compound	space group	functional	result
C5 Ta3 V2	C2/m	PET-OMAD-S (machine-learned potential)	shear modulus (Hill average) 171.2 GPa; Young's modulus (Hill average) 426.1 GPa; Poisson's ratio (Hill average) 0.245; longitudinal speed of sound in a polycrystal 6.635 km/s; transverse speed of sound in a polycrystal 3.857 km/s; elastic Debye temperature 588.0 K
Pt1 Ta2	I4/mcm	PET-MAD-S 1.6 (machine-learned potential)	shear modulus (Hill average) 68.88 GPa; Young's modulus (Hill average) 186.7 GPa; elastic constant C11 305.4 GPa; elastic constant C12 181.0 GPa; elastic constant C13 138.9 GPa; elastic constant C33 416.5 GPa
Ca4Ir	I41/amd	PET-MAD-S 1.6 (machine-learned potential)	shear modulus (Hill average) 17.36 GPa; Young's modulus (Hill average) 43.70 GPa; elastic constant C11 66.24 GPa; elastic constant C12 17.08 GPa; elastic constant C13 19.25 GPa; elastic constant C33 37.02 GPa
CaMgS2O8	P-3m1	GGA-PBEsol	shear modulus (Hill average) 39.33 GPa; Young's modulus (Hill average) 101.3 GPa; elastic constant C11 164.9 GPa; elastic constant C12 74.64 GPa; elastic constant C13 41.24 GPa; elastic constant C33 104.8 GPa
Pd5 Pt1 Sc2 Si1	Cm	SevenNet-l3i5 (machine-learned potential)	shear modulus (Hill average) 25.12 GPa; Young's modulus (Hill average) 70.94 GPa; highest zone-centre vibration of the computed cell 417.8 cm⁻¹; Poisson's ratio (Hill average) 0.412; longitudinal speed of sound in a polycrystal 4.252 km/s; transverse speed of sound in a polycrystal 1.647 km/s
Cd1 K1 Rb1 Sn1	Amm2	SOGGA	shear modulus (Hill average) 7.96 GPa; Young's modulus (Hill average) 20.22 GPa; Poisson's ratio (Hill average) 0.270; longitudinal speed of sound in a polycrystal 2.551 km/s; transverse speed of sound in a polycrystal 1.431 km/s; elastic Debye temperature 141.0 K
Ca2Ag	Pnma	PET-OMAD-S (machine-learned potential)	shear modulus (Hill average) 12.17 GPa; Young's modulus (Hill average) 31.44 GPa; Poisson's ratio (Hill average) 0.291; longitudinal speed of sound in a polycrystal 3.558 km/s; transverse speed of sound in a polycrystal 1.930 km/s; elastic Debye temperature 202.3 K
BaCa3Sb2O	I4mm	HSE	shear modulus (Hill average) 26.02 GPa; Young's modulus (Hill average) 63.71 GPa; elastic constant C11 89.58 GPa; elastic constant C12 29.09 GPa; elastic constant C13 23.53 GPa; elastic constant C33 41.51 GPa
Ag1 Cu2 La8	C2/m	PET-MAD-S 1.6 (machine-learned potential)	shear modulus (Hill average) 6.66 GPa; Young's modulus (Hill average) 18.69 GPa; Poisson's ratio (Hill average) 0.404; longitudinal speed of sound in a polycrystal 2.461 km/s; transverse speed of sound in a polycrystal 0.989 km/s; elastic Debye temperature 107.5 K
Cd2STe	I-42d	SevenNet-l3i5 (machine-learned potential)	shear modulus (Hill average) 13.69 GPa; Young's modulus (Hill average) 37.15 GPa; elastic constant C11 54.63 GPa; elastic constant C12 38.20 GPa; elastic constant C13 37.79 GPa; elastic constant C33 53.69 GPa
Pb3TeO4I2	Amm2	SevenNet-0 (machine-learned potential)	shear modulus (Hill average) 14.33 GPa; Young's modulus (Hill average) 37.43 GPa; Poisson's ratio (Hill average) 0.306; longitudinal speed of sound in a polycrystal 2.610 km/s; transverse speed of sound in a polycrystal 1.381 km/s; elastic Debye temperature 160.3 K
Ru1 Ta8	I4/mmm	MACE-MPA-0 (machine-learned potential)	shear modulus (Hill average) 65.27 GPa; Young's modulus (Hill average) 179.2 GPa; elastic constant C11 329.5 GPa; elastic constant C12 178.3 GPa; elastic constant C13 191.9 GPa; elastic constant C33 333.0 GPa
Cu4 In4 S3 Se5	Imm2	PET-MAD-S 1.6 (machine-learned potential)	shear modulus (Hill average) 22.41 GPa; Young's modulus (Hill average) 60.05 GPa; highest zone-centre vibration of the computed cell 293.6 cm⁻¹; energy of mixing from CuInS2 and CuInSe2 in the P-4m2 structure 6.651 meV/atom; Poisson's ratio (Hill average) 0.340; longitudinal speed of sound in a polycrystal 4.144 km/s
Hf1 Sc1 Ti5 Zr1	Amm2	MACE-MPA-0 (machine-learned potential)	shear modulus (Hill average) 37.02 GPa; Young's modulus (Hill average) 99.37 GPa; highest zone-centre vibration of the computed cell 194.2 cm⁻¹; energy of mixing from ScHfZr6 and ScHfTi6 in the Amm2 structure 7.263 meV/atom; Poisson's ratio (Hill average) 0.342; longitudinal speed of sound in a polycrystal 5.080 km/s
Mg7Pt2Au2	Imm2	PET-MAD-S 1.6 (machine-learned potential)	shear modulus (Hill average) 28.40 GPa; Young's modulus (Hill average) 75.27 GPa; Poisson's ratio (Hill average) 0.325
Al4 Ni8 Sc1 Ti2 Zr1	I4/mmm	PET-OMat-S (machine-learned potential)	shear modulus (Hill average) 55.07 GPa; Young's modulus (Hill average) 147.4 GPa; highest zone-centre vibration of the computed cell 334.8 cm⁻¹; energy of mixing from ScTiNi4Al2 and ZrTiNi4Al2 in the P4/mmm structure 0.298 meV/atom; Poisson's ratio (Hill average) 0.338; longitudinal speed of sound in a polycrystal 6.000 km/s
PdNi	P3m1	MEAM (force field)	shear modulus (Hill average) 64.55 GPa; Young's modulus (Hill average) 173.7 GPa; elastic constant C11 296.1 GPa; elastic constant C12 160.9 GPa; elastic constant C13 121.1 GPa; elastic constant C33 292.1 GPa
Co1 Ni2 Si4 Ti2	P3m1	SevenNet-0 (machine-learned potential)	shear modulus (Hill average) 15.02 GPa; Young's modulus (Hill average) 43.62 GPa; elastic constant C11 211.0 GPa; elastic constant C12 128.1 GPa; elastic constant C13 119.7 GPa; elastic constant C33 203.3 GPa
MnFe2Co	P-6m2	MEAM (force field)	shear modulus (Hill average) 52.03 GPa; Young's modulus (Hill average) 142.2 GPa; elastic constant C11 249.3 GPa; elastic constant C12 146.2 GPa; elastic constant C13 127.6 GPa; elastic constant C33 296.7 GPa
Ca4 In3 Mg6 Zn1	P1	PET-MAD-S 1.6 (machine-learned potential)	shear modulus (Hill average) 19.90 GPa; Young's modulus (Hill average) 50.08 GPa; highest zone-centre vibration of the computed cell 266.1 cm⁻¹; energy of mixing from Ca2Mg3Zn2 and Ca2Mg3In2 in the C2/m structure 5.082 meV/atom; Poisson's ratio (Hill average) 0.259; longitudinal speed of sound in a polycrystal 4.361 km/s
Ag2Fe2Rh8Al3Ga	I4/mmm	PET-OMat-S (machine-learned potential)	shear modulus (Hill average) 66.69 GPa; Young's modulus (Hill average) 178.5 GPa; highest zone-centre vibration of the computed cell 316.3 cm⁻¹; energy of mixing from AgFeRh4Al2 and AgFeRh4Ga2 in the P4/mmm structure 4.415 meV/atom; Poisson's ratio (Hill average) 0.338; longitudinal speed of sound in a polycrystal 5.359 km/s
ZnCd3SSe2Te	Amm2	PET-OMAD-S (machine-learned potential)	shear modulus (Hill average) 16.83 GPa; Young's modulus (Hill average) 45.38 GPa; highest zone-centre vibration of the computed cell 244.0 cm⁻¹; energy of mixing from Cd4SSe2Te and Zn4SSe2Te in the Amm2 structure 38.56 meV/atom; Poisson's ratio (Hill average) 0.348; longitudinal speed of sound in a polycrystal 3.621 km/s
Co1 Cu6 Ni3	C2	SevenNet-0 (machine-learned potential)	shear modulus (Hill average) 45.01 GPa; Young's modulus (Hill average) 122.8 GPa; highest zone-centre vibration of the computed cell 245.9 cm⁻¹; energy of mixing from Co2Cu3 and Ni2Cu3 in the Immm structure 16.16 meV/atom; Poisson's ratio (Hill average) 0.364; longitudinal speed of sound in a polycrystal 4.831 km/s
S1 Te5	P1	PET-OMAD-S+D3(BJ) (machine-learned potential)	shear modulus (Hill average) 14.75 GPa; Young's modulus (Hill average) 39.69 GPa; highest zone-centre vibration of the computed cell 189.3 cm⁻¹; Poisson's ratio (Hill average) 0.345
Ac4CuAg3O4SeS3	Cm	MACE-MPA-0 (machine-learned potential)	shear modulus (Hill average) 29.55 GPa; Young's modulus (Hill average) 77.20 GPa; highest zone-centre vibration of the computed cell 478.6 cm⁻¹; energy of mixing from Ac4Cu4O4SeS3 and Ac4Ag4O4SeS3 in the I4mm structure 7.080 meV/atom; Poisson's ratio (Hill average) 0.306; longitudinal speed of sound in a polycrystal 3.675 km/s
Hf1 Ni6 Pt6 Ti3	Fmm2	MACE-MPA-0 (machine-learned potential)	shear modulus (Hill average) 108.8 GPa; Young's modulus (Hill average) 280.8 GPa; highest zone-centre vibration of the computed cell 245.8 cm⁻¹; energy of mixing from Ti2Pt3Ni3 and Hf2Pt3Ni3 in the Pmmm structure 6.955 meV/atom; Poisson's ratio (Hill average) 0.290; longitudinal speed of sound in a polycrystal 5.168 km/s
Al3 O2 S1 Y9	P-3m1	SevenNet-0 (machine-learned potential)	shear modulus (Hill average) 29.67 GPa; Young's modulus (Hill average) 78.34 GPa; highest zone-centre vibration of the computed cell 383.8 cm⁻¹; energy of mixing from Y3AlO and Y3AlS in the Pm-3m structure 3.157 meV/atom; Poisson's ratio (Hill average) 0.320; longitudinal speed of sound in a polycrystal 5.012 km/s
HfCr3Zn2N2	Cm	MACE-MPA-0 (machine-learned potential)	shear modulus (Hill average) 67.01 GPa; Young's modulus (Hill average) 172.1 GPa; highest zone-centre vibration of the computed cell 468.4 cm⁻¹; energy of mixing from Cr2ZnN and Hf2ZnN in the P63/mmc structure 42.56 meV/atom; Poisson's ratio (Hill average) 0.284; longitudinal speed of sound in a polycrystal 5.114 km/s
Cu1 K2 P2 Rb3	R-3m	PET-OMat-S (machine-learned potential)	shear modulus (Hill average) 11.76 GPa; Young's modulus (Hill average) 28.67 GPa; elastic constant C11 32.39 GPa; elastic constant C12 12.46 GPa; elastic constant C13 5.31 GPa; elastic constant C33 42.38 GPa
InGa3Al3N7	Cm	PET-OMAD-S (machine-learned potential)	shear modulus (Hill average) 93.77 GPa; Young's modulus (Hill average) 239.3 GPa; highest zone-centre vibration of the computed cell 760.0 cm⁻¹; energy of mixing from In4Al3N7 and Ga4Al3N7 in the Imm2 structure 11.55 meV/atom; Poisson's ratio (Hill average) 0.276; Vickers hardness (empirical estimate) 14.16 GPa
TaWN	P4/nmm	MACE-MPA-0 (machine-learned potential)	shear modulus (Hill average) 98.57 GPa; Young's modulus (Hill average) 268.0 GPa; elastic constant C11 451.3 GPa; elastic constant C12 301.1 GPa; elastic constant C13 241.9 GPa; elastic constant C33 403.9 GPa
In1 Sb5 Se4 Te5	Cm	MACE-MPA-0+D3(BJ) (machine-learned potential)	shear modulus (Hill average) 14.86 GPa; Young's modulus (Hill average) 38.57 GPa; Poisson's ratio (Hill average) 0.297